DFT results

SrCu2O3 (Pmmn); r2SCAN+D4; DOS within ~0.4 eV of EF 0.297 states/eV per atom
Sc4Ga2CN (P-3m1), neutral N vacancy, 32-atom cell; GGA-PBEsol; DOS within ~0.4 eV of EF 0.598 states/eV per atom
Sc5TiRu6 (Cmmm), neutral Ru-on-Sc antisite (site 3 of 3), 36-atom cell; HISS; DOS within ~0.4 eV of EF 0.399 states/eV per atom
SrCu (Pnma), neutral copper vacancy defect (site 2 of 2), 32-site supercell; HSE; DOS within ~0.4 eV of EF 0.493 states/eV per atom
Zr4PdAg (P4/mmm), neutral Pd-on-Zr antisite (13-fold site), 24-atom cell; GGA-PBEsol; DOS within ~0.4 eV of EF 0.821 states/eV per atom
Sn2In3AuS8 (R3m), neutral In vacancy, 28-atom cell; GGA-PBEsol; DOS within ~0.4 eV of EF 0.247 states/eV per atom
Cu3Au-type Ni3In, germanium incorporated on the indium sublattice, 25% Ge doping; revTPSS; DOS within ~0.4 eV of EF 0.881 states/eV per atom; spin polarisation of the electronic states near the Fermi level -29.35 %; net spin magnetization integrated over the cell 2.585 μ_B; max. atomic spin moment ms 0.232 μ_B
HfNiP (P-6m2), Fe substituting for Ni, 1 in 12; r2SCAN+rVV10; DOS within ~0.4 eV of EF 0.445 states/eV per atom
Ca2HfPt4Ga3 (P-4m2), neutral platinum vacancy defect (site 2 of 3), 30-site supercell; r²SCAN; DOS within ~0.4 eV of EF 0.500 states/eV per atom
Mo6CoPt (P4/mmm), neutral carbon interstitial defect, 32-site supercell; SCAN+rVV10; DOS within ~0.4 eV of EF 0.887 states/eV per atom
Mn2CoAl3 (P4/mmm), neutral cobalt vacancy defect, 24-site supercell; r²SCAN; DOS within ~0.4 eV of EF 0.487 states/eV per atom; spin polarisation of the electronic states near the Fermi level -25.99 %; net spin magnetization integrated over the cell 21.8 μ_B; max. atomic spin moment ms 2.980 μ_B
Sc8C3Se4O (R-3m); LDA; DOS within ~0.4 eV of EF 0.294 states/eV per atom
Ti5NbC3N3 (P3m1), neutral nitrogen vacancy defect (site 2 of 3), 48-site supercell; r2SCAN+D3(BJ); DOS within ~0.4 eV of EF 0.318 states/eV per atom
YRuSn3 (I4mm), Sc substituting for Y, 1 in 5; TM; DOS within ~0.4 eV of EF 0.430 states/eV per atom
Ti4O (Pmmm), neutral Ti vacancy (site 2 of 6), 30-atom cell; r²SCAN (remark: doubtful: the average over energy may be far from the value at the Fermi level itself, and can even change the other way); DOS within ~0.4 eV of EF 0.750 states/eV per atom
V3GeO8 (Immm); r²SCAN; DOS within ~0.4 eV of EF 0.241 states/eV per atom; spin polarisation of the electronic states near the Fermi level 99.82 %; max. atomic spin moment ms 1.089 μ_B
Re4Al11 (P-1), neutral carbon interstitial defect, 30-site supercell; TM; DOS within ~0.4 eV of EF 0.286 states/eV per atom
Nb3N2 (R-3c), neutral H interstitial, 40-atom cell; OFR2; DOS within ~0.4 eV of EF 0.465 states/eV per atom
Ba2CoPtO6 (Fm-3m), cadmium incorporated on the cobalt sublattice, 1-in-4 replacement; r2SCAN+rVV10 (remark: not the ground state); DOS within ~0.4 eV of EF 0.415 states/eV per atom; spin polarisation of the electronic states near the Fermi level -83.31 %; net spin magnetization integrated over the cell 17 μ_B; max. atomic spin moment ms 2.940 μ_B
Cs2PdCuCl6 (I4/mmm), bromine incorporated on the chlorine sublattice (next to 1 Cu), 1-in-24 replacement; r2SCAN+SOC; DOS within ~0.4 eV of EF 0.259 states/eV per atom
A15 V3Au (Pm-3n), hafnium incorporated on the vanadium sublattice, 1-in-24 replacement; r²SCAN (remark: doubtful); DOS within ~0.4 eV of EF 1.061 states/eV per atom; spin polarisation of the electronic states near the Fermi level 9.53 %; net spin magnetization integrated over the cell 5.84 μ_B; max. atomic spin moment ms 1.455 μ_B
Y3ScO (R-3m), chlorine incorporated on the oxygen sublattice, 1-in-7 replacement; OFR2; DOS within ~0.4 eV of EF 1.238 states/eV per atom
CoNi3Cu4 (P-4m2), iron incorporated on the cobalt sublattice, 1-in-4 replacement; GGA-PBEsol; DOS within ~0.4 eV of EF 0.997 states/eV per atom; spin polarisation of the electronic states near the Fermi level -51.12 %; net spin magnetization integrated over the cell 12.21 μ_B; max. atomic spin moment ms 2.822 μ_B
NbSn4S8Se2 (P-3m1), chlorine incorporated on the selenium sublattice, 1-in-6 replacement; r2SCAN+D3(BJ); DOS within ~0.4 eV of EF 0.239 states/eV per atom
Ti5Rh3 (Im-3m), neutral rhodium-on-titanium antisite defect (next to 8 Ti), 32-site supercell; HSE; DOS within ~0.4 eV of EF 0.705 states/eV per atom
ZrTiCu2Si4 (P4mm), neutral silicon vacancy defect (next to 4 Si, 2 Ti and 2 Zr), 32-site supercell; HSE12s; DOS within ~0.4 eV of EF 0.349 states/eV per atom
Y5Zn2Bi (I4/mcm); GGA-PBEsol; DOS within ~0.4 eV of EF 0.948 states/eV per atom
Ba2FeNbO6 (P4/mmm), hafnium incorporated on the niobium sublattice, 1-in-4 replacement; HSE (remark: not the ground state); DOS within ~0.4 eV of EF 0.041 states/eV per atom; spin polarisation of the electronic states near the Fermi level 99.99 %; max. atomic spin moment ms 4.100 μ_B
Pt3Ni5 (C2/m), gallium incorporated on the platinum sublattice (site 2 of 2), 1-in-9 replacement; r²SCAN; DOS within ~0.4 eV of EF 0.985 states/eV per atom; spin polarisation of the electronic states near the Fermi level -60.95 %; net spin magnetization integrated over the cell 13.32 μ_B; max. atomic spin moment ms 0.884 μ_B
ScRhPt2 (P4/mmm), magnesium incorporated on the scandium sublattice, 1-in-8 replacement; r²SCAN; DOS within ~0.4 eV of EF 0.765 states/eV per atom
ScHfPt6 (P4/mmm); GGA-PBEsol; DOS within ~0.4 eV of EF 0.441 states/eV per atom
Hf2RhAl3 (R-3m), neutral rhodium-on-hafnium antisite defect, 24-site supercell; LDA; DOS within ~0.4 eV of EF 0.669 states/eV per atom